Computed values

Q: What does LAK on r2SCAN geometries give for a Zn atom (bonded to 4 O; to 5 O without the defect; 3.82 Å from the defect) at an O vacancy (charge 0; the missing O was bonded to 4 Zn; nearest metals Zn at 1.2 Å, Zn at 1.5 Å, Zn at 2.6 Å, Zn at 3.0 Å and Zn at 3.0 Å) in amorphous In-Zn oxide (In:Zn = 1:3) (remark: such values missed their lab check; a learned potential made the glass; it may ionize in a larger cell; includes a lasting rearrangement of the glass)?
A: The ⁶⁷Zn quadrupolar coupling constant C_Q is -23.0 MHz.

Q: What does LAK on r2SCAN geometries give for a Zn atom (bonded to 4 O; 3.81 Å from the defect) at interstitial H (charge -1; as H on metal; nearest metals Zn at 1.6 Å, Zn at 1.7 Å, Zn at 2.0 Å, Zn at 2.7 Å and Zn at 3.4 Å) in amorphous Ga-Zn oxide (Ga:Zn = 1:2) (remark: such values missed their lab check; a learned potential made the glass; usually not the lowest form at this charge)?
A: The ⁶⁷Zn quadrupolar coupling constant C_Q is -7.8 MHz.

Q: What does r2SCAN give for a Zn atom (bonded to 4 O; to 5 O without the defect; 2.14 Å from the defect) at an O vacancy (charge +2; the missing O was bonded to 2 Ga and 1 Zn; nearest metals Ga at 2.0 Å, Zn at 2.1 Å, Zn at 2.7 Å, Ga at 3.2 Å and Ga at 3.2 Å) in a-InGaZnO (In:Ga:Zn = 2:3:1) (remark: such values missed their lab check; a learned potential made the glass; includes a lasting rearrangement of the glass)?
A: The ⁶⁷Zn quadrupolar coupling constant C_Q is -12.0 MHz and the electric-field-gradient (EFG) asymmetry η is 0.38.

Task: estimate the LAK on r2SCAN geometries result for a Zn atom (with a share of the trapped electrons; neighbours O at 2.01, 2.16 and 2.20 Å; nearest metal Zn at 2.39 Å; 2.74 Å from the defect) at interstitial H (charge -1; as a hydroxyl; nearest metals Zn at 2.3 Å, Zn at 2.5 Å, Ga at 2.6 Å, Ga at 2.6 Å and Zn at 2.7 Å) in a-InGaZnO (In:Ga:Zn = 1:3:6) (remark: such values missed their lab check; a learned potential made the glass; it may ionize in a larger cell; metals trap two of the electrons, and in HSE06 such forms are almost never as stable as charge +1).
Answer: ⁶⁷Zn quadrupolar coupling constant C_Q 25.5 MHz and electric-field-gradient (EFG) asymmetry η 0.79

Task: estimate the r2SCAN with semicore states result for a Zn atom (bonded to 4 O at 1.94 to 2.06 Å) in amorphous In-Ga-Zn oxide (In:Ga:Zn = 1:2:1) (defect-free, quenched sample 7) (remark: such values missed their lab check; a learned potential made the glass).
Answer: ⁶⁷Zn quadrupolar coupling constant C_Q 17.9 MHz

Task: estimate the r2SCAN result for a Zn atom (bonded to 4 O; to 5 O without the defect; 2.61 Å from the defect) at interstitial H (charge -1; as a hydroxyl; nearest metals Zn at 2.5 Å, Zn at 2.6 Å, Zn at 2.6 Å, Zn at 2.6 Å and In at 2.7 Å) in a-InGaZnO (In:Ga:Zn = 1:1:2) (remark: such values missed their lab check; a learned potential made the glass; it may ionize in a larger cell; metals trap two of the electrons, and in HSE06 such forms are almost never as stable as charge +1; includes a lasting rearrangement of the glass; the sign means little, as η is near 1).
Answer: ⁶⁷Zn quadrupolar coupling constant C_Q 22.5 MHz and electric-field-gradient (EFG) asymmetry η 0.92

Q: What does r2SCAN give for a Zn atom (bonded to 4 O; to 5 O without the defect; 2.30 Å from the defect) at an O vacancy (charge +2; the missing O was bonded to 1 Ga and 3 Zn; nearest metals Zn at 2.3 Å, Zn at 2.4 Å, Zn at 2.6 Å, Ga at 3.0 Å and Zn at 3.4 Å) in a-InGaZnO (In:Ga:Zn = 2:1:3) (remark: such values missed their lab check; a learned potential made the glass)?
A: The ⁶⁷Zn quadrupolar coupling constant C_Q is -16.0 MHz and the electric-field-gradient (EFG) asymmetry η is 0.30.

Task: estimate the LAK on r2SCAN geometries result for a Zn atom (bonded to 4 O; 2.90 Å from the defect) at interstitial H (charge +1; as a hydroxyl; nearest metals Zn at 2.2 Å, Zn at 2.4 Å, Zn at 2.6 Å, Zn at 2.7 Å and In at 2.8 Å) in amorphous In-Zn-O with In:Zn = 1:5 (remark: such values missed their lab check; a learned potential made the glass).
Answer: ⁶⁷Zn quadrupolar coupling constant C_Q -21.1 MHz

Task: estimate the LAK on r2SCAN geometries result for a Zn atom (bonded to 3 O; to 4 O without the defect; 1.86 Å from the defect) at an O vacancy (charge +2; the missing O was bonded to 4 Zn; nearest metals Zn at 1.6 Å, Zn at 1.9 Å, Zn at 2.2 Å, Zn at 2.5 Å and Zn at 3.1 Å) in amorphous Ga-Zn-O with Ga:Zn = 1:5 (remark: such values missed their lab check; a learned potential made the glass; includes a lasting rearrangement of the glass).
Answer: ⁶⁷Zn quadrupolar coupling constant C_Q 45.8 MHz

Task: estimate the LAK on r2SCAN geometries result for a Zn atom (bonded to 4 O at 1.91 to 2.09 Å) (the lower in coupling of 2 such) in a-InGaZnO (In:Ga:Zn = 1:1:4) (no defects, quench #6) (remark: such values missed their lab check; a learned potential made the glass).
Answer: ⁶⁷Zn quadrupolar coupling constant C_Q 23.3 MHz

Q: What does HSE06 on r2SCAN geometries give for a Zn atom (bonded to 4 O; 1.76 Å from the defect) at an O vacancy (charge +2; the missing O was bonded to 2 In and 2 Zn; nearest metals Zn at 1.8 Å, Zn at 2.0 Å, In at 2.4 Å, In at 2.4 Å and Ga at 3.1 Å) in a-InGaZnO (In:Ga:Zn = 5:1:3) (remark: such values missed their lab check; a learned potential made the glass; includes a lasting rearrangement of the glass)?
A: The ⁶⁷Zn quadrupolar coupling constant C_Q is -24.0 MHz.

Q: What does r2SCAN give for a Zn atom (bonded to 4 O; 2.49 Å from the defect) (the lower in coupling of 2 such) at interstitial H (charge +1; as a hydroxyl; nearest metals Zn at 2.4 Å, Zn at 2.5 Å, Zn at 2.5 Å, Ga at 3.0 Å and Zn at 3.0 Å) in amorphous Ga-Zn-O with Ga:Zn = 1:1 (remark: such values missed their lab check; a learned potential made the glass)?
A: The ⁶⁷Zn quadrupolar coupling constant C_Q is -18.3 MHz and the electric-field-gradient (EFG) asymmetry η is 0.30.